Calculated properties

[harmonic transition-state theory on optB88-vdW//rev-vdW-DF2] the reaction MoO2F2* + H* → MoO2F* + HF* on Mo(110) precovered with 10.7 H per nm², 1.12 nm² cell (remark: the same calculation in rev-vdW-DF2 missed its lab check on clean surfaces' barriers; the barrier may be too high, as the path starts above the reactants' lowest state; only an estimate, as no saddle converged; may be too fast, as any rise to the separated fragments isn't counted): log10 of the forward rate constant in s⁻¹ (200 °C, per site at unit coverages) = -6.7, log10 of the forward rate constant in s⁻¹ (300 °C, per site at unit coverages) = -3.2, log10 of the forward rate constant in s⁻¹ (400 °C, per site at unit coverages) = -0.7
[harmonic transition-state theory on r2SCAN+rVV10//rev-vdW-DF2] cleavage of H from the cyclic adsorbate cyclo[C(C(C)(CH3))CHCHC(CH)CHCH]*, leaving cyclo[C(C(C)(CH3))CHCHC(C)CHCH]* and H*, on Ru(10-11) (remark: the same calculation in rev-vdW-DF2 missed its lab check on barriers): log10 of the forward rate constant in s⁻¹ (200 °C) = 8.7, log10 of the forward rate constant in s⁻¹ (300 °C) = 9.6, log10 of the forward rate constant in s⁻¹ (400 °C) = 10.2, log10 of the backward rate constant in s⁻¹ (300 °C, per site at unit coverages) = 6.0
[harmonic transition-state theory on optB88-vdW//rev-vdW-DF2] surface reaction Me-amd(ads) + CH3OH(ads) → HMe-amd(ads) + CH3O(ads) on Rh(111), HMe-amd: N,N'-dimethylacetamidine, Me-amd: N,N'-dimethylacetamidinate (remark: the same calculation in rev-vdW-DF2 missed its lab check on barriers): log10 of the forward rate constant in s⁻¹ (200 °C, per site at unit coverages) = 9.9, log10 of the forward rate constant in s⁻¹ (300 °C, per site at unit coverages) = 9.9, log10 of the forward rate constant in s⁻¹ (400 °C, per site at unit coverages) = 10.0, log10 of the backward rate constant in s⁻¹ (300 °C, per site at unit coverages) = 11.8
[harmonic transition-state theory on optB88-vdW//rev-vdW-DF2] reaction of adsorbed IrCl(CO)3 with adsorbed AlH3 to form adsorbed Ir(CO)3 and AlH3Cl on Ir(111) (remark: the same calculation in rev-vdW-DF2 missed its lab check on barriers; a bond is so stretched that an adsorbate may be little more than its pieces; the barrier may be far too high, as the path may not begin at the reactant's lowest pose; no saddle, as the path falls straight to the products): log10 of the forward rate constant in s⁻¹ (200 °C, per site at unit coverages) = 5.7, log10 of the forward rate constant in s⁻¹ (300 °C, per site at unit coverages) = 6.9, log10 of the forward rate constant in s⁻¹ (400 °C, per site at unit coverages) = 7.7, log10 of the backward rate constant in s⁻¹ (300 °C, per site at unit coverages) = -4.2
[harmonic transition-state theory on optB88-vdW//rev-vdW-DF2] IrF6* + SiI3* → IrF5* + SiFI3* on the Si-terminated IrSi(011) surface (b < a < c) (remark: the same calculation in rev-vdW-DF2 missed its lab check on barriers; only an estimate, as no saddle converged): log10 of the forward rate constant in s⁻¹ (200 °C, per site at unit coverages) = -21.0, log10 of the forward rate constant in s⁻¹ (300 °C, per site at unit coverages) = -15.0, log10 of the forward rate constant in s⁻¹ (400 °C, per site at unit coverages) = -10.7, log10 of the backward rate constant in s⁻¹ (300 °C, per site at unit coverages) = -23.3